r²SCAN+rVV10 run on dehydrated a-SiO2 surface carrying free OH groups (1.4 per nm²) alongside strained, exposed Si atoms, surface O atom (bonded to Si, and to Si of the adsorbate; 0.9 Å below the adsorbate-free surface's top heavy atom) beside reacted SiH2(NEt2)2 (split into C4H12NSi (on O) and C4H10N (on Si)), at a coverage of 0.69/nm² (remark: one small patch, and a learned potential made the glass; the surface is metastable, as it has a lower form; other products may be lower) finished: O–Si bond length = 1.61 Å, d(O–Si_ads) = 1.62 Å